r²SCAN predicts that ordered Na0.5Li0.5ScHf2S6 (No. 8) has a density of 4.39 g/cm³, an energy above competing phases of 8 meV/atom and a cohesive energy of 5.47 eV/atom.
r²SCAN gives Y2Po3 (No. 70) a density of 7.11 g/cm³, an energy above competing phases of -85 meV/atom and a cohesive energy of 4.33 eV/atom.
r2SCAN+rVV10 predicts that K3Hg6Cd2VS12 (No. 23) has a density of 5.21 g/cm³, an energy above competing phases of 117 meV/atom and a cohesive energy of 2.75 eV/atom.
r²SCAN predicts that BaSc4SnSbTe4 (No. 10) has a density of 5.04 g/cm³, an energy above competing phases of 88 meV/atom, a cohesive energy of 4.30 eV/atom and a states at Fermi level of 0.25 per eV per atom.
r2SCAN+D4 predicts that Ta2Sb3S4 (No. 164) has a density of 7.32 g/cm³, an energy above competing phases of 122 meV/atom and a states at Fermi level of 0.46 per eV per atom.
r²SCAN predicts that K8Sr8BiV7O32 (No. 1) has a density of 3.92 g/cm³, an energy above competing phases of 25 meV/atom and a cohesive energy of 5.35 eV/atom.
r2SCAN+U predicts that bixbyite titanium sesquioxide has a density of 4.32 g/cm³ and an energy above competing phases of -44 meV/atom. Experimentally, Ti2O3 (R-3c) has a density of 4.486 g/cm³ (298 K).
r2SCAN+rVV10 predicts that La2Ti3O9 (No. 12) has a density of 5.40 g/cm³, an energy above competing phases of 28 meV/atom and a cohesive energy of 7.09 eV/atom.
r²SCAN predicts that Li3Au (No. 225) has a density of 5.91 g/cm³, an energy above competing phases of -7 meV/atom, a cohesive energy of 2.43 eV/atom and a states at Fermi level of 0.30 per eV per atom.
r²SCAN predicts that Sc6WO12 (No. 148) has a density of 4.98 g/cm³, an energy above competing phases of -10 meV/atom and a cohesive energy of 7.05 eV/atom.
HSE predicts that Mg38GeO40 (No. 87) has a density of 3.66 g/cm³ and an energy above competing phases of 17 meV/atom.
r²SCAN gives Ba12Ru3O17 (No. 71) a density of 6.37 g/cm³, an energy above competing phases of 17 meV/atom, a cohesive energy of 5.32 eV/atom and a states at Fermi level of 0.08 per eV per atom.
r²SCAN predicts that Cu2HgO4 (No. 88) has a density of 8.38 g/cm³, an energy above competing phases of 0 meV/atom and a cohesive energy of 3.36 eV/atom.
r²SCAN gives CaY3Ge3 (No. 161) a density of 4.96 g/cm³, an energy above competing phases of 54 meV/atom, a cohesive energy of 4.62 eV/atom and a states at Fermi level of 0.57 per eV per atom.
r2SCAN+U gives Mg2V2O7 (magnesium pyrovanadate) (No. 12) a density of 3.29 g/cm³ and an energy above competing phases of 12 meV/atom. In the lab, Mg2V2O7 (triclinic, P-1) shows a density of 3.1 g/cm³.
optB86b-vdW gives W2MoTe6 (Cmcm) a density of 8.93 g/cm³ and an energy above competing phases of 16 meV/atom.
LDA predicts that La5Sc (No. 63) has a density of 6.72 g/cm³, an energy above competing phases of 25 meV/atom and a states at Fermi level of 1.38 per eV per atom.
r2SCAN+rVV10 predicts that K3Rh9In3Sn8 (P-6m2) has a density of 7.08 g/cm³, an energy above competing phases of 68 meV/atom, a cohesive energy of 4.35 eV/atom and a states at Fermi level of 0.73 per eV per atom.
r²SCAN gives Ce3Zr9C8N4 (No. 25) a density of 7.01 g/cm³, an energy above competing phases of 47 meV/atom, a cohesive energy of 7.19 eV/atom and a states at Fermi level of 0.33 per eV per atom.
r²SCAN gives MgNbO3 (No. 2) (non-spin-polarized) a density of 4.94 g/cm³ and a cohesive energy of 6.17 eV/atom.
r2SCAN+U predicts that CuMg4O5 (No. 12) has a density of 4.28 g/cm³ and an energy above competing phases of 33 meV/atom.
r2SCAN+rVV10 gives CsThIr3Si3 (No. 129) a density of 8.98 g/cm³, a cohesive energy of 6.44 eV/atom and a states at Fermi level of 0.352 per eV per atom.
r²SCAN predicts that TiNb15Co16Ge12Si4 (No. 217) has a density of 7.76 g/cm³, an energy above competing phases of 27 meV/atom, a cohesive energy of 5.58 eV/atom and a states at Fermi level of 0.33 per eV per atom.
r2SCAN+U+rVV10 gives RbGd2CuO4 (P-3m1) a density of 6.57 g/cm³.
r²SCAN predicts that Tm2Te3 (thulium(III) telluride) (No. 70) has a density of 7.08 g/cm³ and an energy above competing phases of -83 meV/atom.
r2SCAN+rVV10 predicts that CoZn3 (No. 139) has a density of 8.44 g/cm³, an energy above competing phases of 32 meV/atom, a cohesive energy of 2.55 eV/atom and a states at Fermi level of 0.13 per eV per atom.
r²SCAN predicts that LaRuOsSi2 (No. 129) has a density of 9.14 g/cm³, an energy above competing phases of 152 meV/atom, a cohesive energy of 6.24 eV/atom and a states at Fermi level of 0.58 per eV per atom.
r2SCAN+U predicts that Rb2Ti2O5 (rubidium dititanate) (No. 12) has a density of 3.84 g/cm³.
r²SCAN predicts that Tl12Ru12O41 (Imm2) has a density of 8.93 g/cm³, an energy above competing phases of -3 meV/atom and a cohesive energy of 4.39 eV/atom.
LDA predicts that ScHf8TiN12 (C2/m) has a density of 10.89 g/cm³, an energy above competing phases of 30 meV/atom and a states at Fermi level of 0.20 per eV per atom.
r²SCAN predicts that Mn10Si9BN20 (No. 82) has a density of 4.41 g/cm³, an energy above competing phases of 52 meV/atom, a cohesive energy of 5.39 eV/atom and a states at Fermi level of 0.23 per eV per atom.
r²SCAN gives La3BeCN2 (No. 123) a density of 6.17 g/cm³, a cohesive energy of 5.61 eV/atom and a states at Fermi level of 0.258 per eV per atom.